Formula  Case  Method  Remark  O 1s XPS binding energy shift (initial-state approximation) referenced to the mean of all O sites in the defect-free film [eV]  O 1s binding energy shift in the initial-state approximation, relative to the same atom without the defect [eV]
amorphous oxide with a metal composition of In:Ga:Zn = 2:3:1  O atom (bonded to 1 In, 2 Ga and 1 Zn; 3.98 Å from the defect) at an O vacancy (charge +2; the missing O was bonded to 4 In; nearest metals In at 2.0 Å, In at 2.3 Å, In at 2.3 Å, In at 2.4 Å and Ga at 3.8 Å)  DFT (r2SCAN)  not checked against measurements; a learned potential made the glass; includes a lasting rearrangement of the glass; without the cell's charged background, about 0.2 eV higher per unit of positive charge; with the core hole its sign may differ  1.19  0.18
amorphous In-Ga oxide (In:Ga = 2:1)  O atom (neighbours In at 2.10 Å (which has 5 O), In at 2.11 Å (6 O), In at 2.15 Å (6 O); 3.66 Å from the defect) at interstitial H (charge -1; as H on metal; nearest metals Ga at 1.7 Å, In at 1.9 Å, In at 2.9 Å, In at 3.2 Å and Ga at 3.6 Å)  DFT (r2SCAN)  not checked against measurements; a learned potential made the glass; usually not the lowest form at this charge; without the cell's charged background, about 0.2 eV higher per unit of positive charge; with the core hole its sign may differ  -0.18  -0.56
amorphous Ga2O3  O atom (bonded to 3 Ga; 3.92 Å from the defect) at an O vacancy holding one H (charge -1; as H on metal; the missing O was bonded to 3 Ga; nearest metals Ga at 1.4 Å, Ga at 1.5 Å, Ga at 2.6 Å, Ga at 2.8 Å and Ga at 3.4 Å)  DFT (r2SCAN)  not checked against measurements; a learned potential made the glass; the structure isn't a minimum in HSE06; metals trap two of the electrons; without the cell's charged background, about 0.2 eV higher per unit of positive charge; with the core hole its sign may differ  0.01  0.01
amorphous In-Ga-O with In:Ga = 1:2  O atom (bonded to 2 In and 2 Ga; 2.80 Å from the defect) at an O vacancy holding one H (charge +1; as H on metal; the missing O was bonded to 2 Ga; nearest metals Ga at 1.8 Å, Ga at 2.0 Å, Ga at 2.7 Å, In at 3.3 Å and In at 3.6 Å)  DFT (r2SCAN)  not checked against measurements; a learned potential made the glass; without the cell's charged background, about 0.2 eV higher per unit of positive charge; with the core hole its sign may differ  0.91  0.27
amorphous Ga-Zn-O with Ga:Zn = 2:1  O atom (bonded to 2 Ga and 1 Zn; 3.46 Å from the defect) at an O vacancy with one H 2.8 Å away (charge -1; as H on metal; the missing O was bonded to 2 Ga and 1 Zn; the metals nearest to the vacant site are Ga at 1.5 Å, Ga at 1.5 Å, Zn at 2.6 Å, Ga at 3.5 Å and Zn at 3.5 Å)  DFT (r2SCAN)  not checked against measurements; a learned potential made the glass; metals trap two of the electrons; without the cell's charged background, about 0.2 eV higher per unit of positive charge; with the core hole its sign may differ  0.23  -0.06
amorphous oxide with a metal composition of In:Ga:Zn = 3:1:1  O atom (bonded to 2 In and 1 Ga; 2.77 Å from the defect) at interstitial H (charge -1; as H on metal; nearest metals Zn at 1.6 Å, Ga at 1.8 Å, In at 3.1 Å, In at 3.3 Å and In at 3.3 Å)  DFT (r2SCAN)  not checked against measurements; a learned potential made the glass; usually not the lowest form at this charge; without the cell's charged background, about 0.2 eV higher per unit of positive charge; with the core hole its sign may differ  -0.52  0.16
amorphous oxide with a metal composition of In:Ga:Zn = 2:1:1  O atom (bonded to 3 In and 1 Ga; 3.56 Å from the defect) at an O vacancy with one H 2.6 Å away (charge -1; as H on metal; the missing O was bonded to 3 In; the metals nearest to the vacant site are In at 1.7 Å, In at 1.8 Å, In at 2.3 Å, In at 3.1 Å and Ga at 3.4 Å)  DFT (r2SCAN)  not checked against measurements; a learned potential made the glass; it may ionize in a larger cell; metals trap two of the electrons, and in HSE06 such forms are almost never as stable as charge +1; without the cell's charged background, about 0.2 eV higher per unit of positive charge; with the core hole its sign may differ  0.39  -0.08
amorphous In-Zn-O with In:Zn = 2:1  O atom (bonded to 3 In and 1 Zn; 2.84 Å from the defect) at two interstitial H from a split H2 (charge 0; as one H on metal and a hydroxyl; the metals nearest to either H are Zn at 1.6 Å, Zn at 1.7 Å, In at 2.6 Å, Zn at 2.6 Å and In at 2.6 Å)  DFT (r2SCAN)  not checked against measurements; a learned potential made the glass; with the core hole its sign may differ  0.63  -0.13